The (101) surface of CuZn2AlSe4 in I-42m was studied in r2SCAN+rVV10, where its surface energy γ equals 0.65 J m-2.

Within r²SCAN, the (11-1) facet of triclinic Zr15FePb16O48 in P1 is found to have a surface energy γ of 1.12 J m-2.

triclinic MoWMg2O6 in P1 was studied in r2SCAN+U, where its largest site-resolved magnetic moment equals 1.72 μ_B, its magnetization equals 0.00 T and its energy of the lowest non-ferromagnetic order relative to the ferromagnetic state equals -27 meV per magnetic atom.

monoclinic lithium metazirconate in C2/m was studied in r²SCAN, where its net magnetic moment μ equals 0.00 μ_B/atom.

The (112) facet of orthorhombic CsI7 in Cmcm was studied in r2SCAN+rVV10 (remark: perhaps lowered by a distortion), where its surface energy γ equals 0.09 J m-2.

Ca2PF in P3m1 was studied in r²SCAN, where its net magnetic moment μ equals 0.00 μ_B/atom.

rhombohedral nickel titanium oxide in R3c was studied in r2SCAN+U, where its bulk modulus K equals 198 GPa.

Within HSE, orthorhombic InBi3O7 in C2221 is found to have a theoretical direct gap Eg^dir of 0.50 eV.